Calculated properties

Task: estimate the r²SCAN on HSE06 geometries result for hafnium substituting for indium next to the oxygen self-interstitial in bixbyite In2O3 (space group Ia-3, cubic) (charge 0, spin 1/2, on the In site with 6 O at a mean 2.19 Å, about C1 symmetry, nucleus: In with 6 O at 2.09 to 2.22 Å, 3.8 Å from the atom with the most spin) (remark: this charge is never the stable one; the isotropic part lacks core polarization).
Answer: isotropic ¹¹⁵In hyperfine coupling a -47.0 MHz and axial ¹¹⁵In hyperfine coupling b (A∥ = a + 2b) 2.81 MHz